Computed values

With RPBE ΔSCF on r2SCAN+rVV10 geometries, we obtain for an N atom (bonded to 2 C and Si, and to Ti of the surface) of intact adsorbed SiMe3(NMe2) on clean TiN(100) (θ = 0.86 nm⁻²) (remark: not checked against measurements; the hole is probably overscreened in this small cell) a shift in nitrogen 1s binding energy, after adding the work function of the surface without adsorbate, from that of N bonded to 2 C and one Si in N,N-dimethyltrimethylsilylamine vapour of -0.58 eV. With ωB97M-V//ωB97X-D3(BJ), we obtain for gaseous SnCpMe3 (name: (cyclopentadienyl)trimethyltin) a C 2p character of the excess-electron orbital in the rearranged anion of 42 %, a Sn 5p character of the excess-electron orbital in the rearranged anion of 30 %, a Sn 5s character of the excess-electron orbital in the rearranged anion of 17 % and an rms radius of the added electron's orbital after rearrangement of the anion of 2.6 Å. With ωB97M-V/SMD//B3LYP-D4, we obtain for the aqueous cleavage of the Si-N bond of Si(NHSiH3)2F-NHSiH3 (a cluster model of silicon nitride) by HF with acetic acid (3 further explicit waters, etchant at 1 mol/L, its parts already together, associative path) (remark: this method missed its lab check) a ΔG of the product complex vs. separated reactants (25 °C) of -36.3 kJ mol⁻¹. Calculations on an In atom (neighbours O at 2.04, 2.07, 2.13 and 2.15 Å; nearest metal Zn at 3.14 Å; 2.51 Å from the defect) at an O vacancy holding one H (charge 0; as H on metal; the missing O was bonded to 1 In and 2 Ga; nearest metals In at 1.9 Å, Zn at 2.0 Å, In at 2.4 Å, In at 2.5 Å and Ga at 3.4 Å) in amorphous In-Ga-Zn-O (In:Ga:Zn = 4:1:1) with LAK on r2SCAN geometries (remark: not checked against measurements; a learned potential made the glass; the structure isn't a minimum in HSE06; the isotropic part lacks core polarization; this form is never the stable one in HSE06) yield a Fermi contact term for ¹¹⁵In of -70.4 MHz, a principal ¹¹⁵In hyperfine coupling constant of least magnitude of -59.1 MHz, a ¹¹⁵In A-tensor principal value (middle by absolute value) of -74.2 MHz and an A_max(¹¹⁵In) (hyperfine principal value of largest magnitude) of -77.8 MHz. With LDA, we obtain for monoclinic (P21/c) Hf0.5Zr0.5O2 with Y on 12.5% and Ti on 6.25% of cation sites and compensating vacancies on 3.12% of O sites (fully relaxed, single Hf13Zr13Y4Ti2O62 SQS) (remark: not checked against measurements) a pseudocubic lattice parameter, shortest axis of 5.109 Å, an intermediate-length cell edge in the pseudocubic setting of 5.176 Å and a long-axis lattice parameter of the pseudocubic cell of 5.219 Å. Calculations on Ag_2 cluster on monolayer WS2 (lowest-energy 3D or upright configuration) with r2SCAN+rVV10 yield a r_min(Ag-Ag) within the cluster of 2.54 Å, a closest contact with a surface S atom of 2.51 Å, a net atomic charge summed over the cluster, Bader method of 0.05 e, a cluster net spin magnetic moment from Hirshfeld analysis of 0.0 μB and a metal–support adhesion energy of the whole cluster, with the free cluster held in its adsorbed shape (positive if bound) of 0.78 eV. Calculations on perovskite SrTiO3 ((110) film at -2% biaxial strain, space group Imm2) with r2SCAN+rVV10 (remark: not checked against measurements) yield an E(strained) − E(stress-free) of 51.4 meV per formula unit and a mean in-plane stress (positive for tension) of -7.5 GPa. With HSE06 ΔSCF on r2SCAN+rVV10 geometries, we obtain for an S atom (in a molecule with no bond to the surface; bonded to H and C; accepting 2 H bonds from O) of intact adsorbed BuSH on amorphous SiO2 surface with OH at an areal density of 4.1 nm⁻² (θ = 0.69 nm⁻²) (remark: its lab check passed, but had no case like this; one small patch, and a learned potential made the glass; the surface is metastable, as it has a lower form) a S 2p3/2 binding energy (referenced to the vacuum level of the adsorbate-free surface, calibrated to one measured line) of 169.59 eV.